Task: estimate the harmonic phonons (r2SCAN, with PBEsol+U's Born charges) result for Ca3Cu12MgSn16O48 [Fmm2] (element: Mg).
Answer: r2SCAN rms vibrational amplitude of Mg per Cartesian direction at 0 K 0.0763 Å and r2SCAN rms vibrational amplitude of Mg per Cartesian direction at 298 K 0.185 Å